Formula  Space group  Functional  Result
Co$_7$H$_4$P$_6$O$_{24}$  P-1, No. 2  r2SCAN+U  m$_e$* (DOS) 19 m₀; CB effective density of states at 300 K 2e+21 cm^-3; CB1–CB2 separation within the CBM spin channel 0.08 eV; effective mass of a hole (m*$_h$) 12 m₀; valence-band density-of-states effective mass 6.5 m₀; valence-band effective DOS at 300 K 4.1e+20 cm^-3
CsH$_2$PO$_4$  P2$_1$/c, No. 14  r2SCAN  m$_e$* (DOS) 0.48 m₀; CB effective density of states at 300 K 8.3e+18 cm^-3; E$_{CB2}$ − E$_{CB1}$ 0.60 eV; effective mass of a hole (m*$_h$) 8.2 m₀; valence-band density-of-states effective mass 8.2 m₀; valence-band effective DOS at 300 K 5.9e+20 cm^-3
K$_2$CdN$_{12}$  C2/m, No. 12  r2SCAN  m$_e$* (DOS) 6.9 m₀; CB effective density of states at 300 K 4.5e+20 cm^-3; E$_{CB2}$ − E$_{CB1}$ 1.21 eV; effective mass of a hole (m*$_h$) 2.9 m₀; valence-band density-of-states effective mass 5.4 m₀; valence-band effective DOS at 300 K 3.2e+20 cm^-3
U$_3$Fr$_2$S$_8$  C2/m, No. 12  r2SCAN+rVV10  m$_e$* (DOS) 5.7 m₀; CB effective density of states at 300 K 3.4e+20 cm^-3; CB1–CB2 separation within the CBM spin channel 0.08 eV; effective mass of a hole (m*$_h$) 4.0 m₀; valence-band density-of-states effective mass 6.5 m₀; valence-band effective DOS at 300 K 4.1e+20 cm^-3
LiSrGaN2  C2/m  r2SCAN  m$_e$* (DOS) 0.26 m₀; CB effective density of states at 300 K 3.4e+18 cm^-3; E$_{CB2}$ − E$_{CB1}$ 1.04 eV; effective mass of a hole (m*$_h$) 2.0 m₀; valence-band density-of-states effective mass 3.0 m₀; valence-band effective DOS at 300 K 1.3e+20 cm^-3
NiTlSbCl$_6$  P312, No. 149  r2SCAN+U+rVV10  m$_e$* (DOS) 13 m₀; CB effective density of states at 300 K 1.2e+21 cm^-3; CB1–CB2 separation within the CBM spin channel 0.02 eV; effective mass of a hole (m*$_h$) 2.4 m₀; valence-band density-of-states effective mass 2.2 m₀; valence-band effective DOS at 300 K 7.9e+19 cm^-3
In$_7$GeIrO$_8$  F-43m, No. 216  r2SCAN  m$_e$* (DOS) 0.13 m₀; CB effective density of states at 300 K 1.2e+18 cm^-3; E$_{CB2}$ − E$_{CB1}$ 2.89 eV; effective mass of a hole (m*$_h$) 5.2 m₀; valence-band density-of-states effective mass 26 m₀; valence-band effective DOS at 300 K 3.3e+21 cm^-3
VPbRbCl$_6$  P312, No. 149  r2SCAN+U+rVV10  m$_e$* (DOS) 7.0 m₀; CB effective density of states at 300 K 4.6e+20 cm^-3; CB1–CB2 separation within the CBM spin channel 1.38 eV; energy distance to the bottom of the conduction band of opposite spin 1.27 eV; effective mass of a hole (m*$_h$) 3.1 m₀; valence-band density-of-states effective mass 3.2 m₀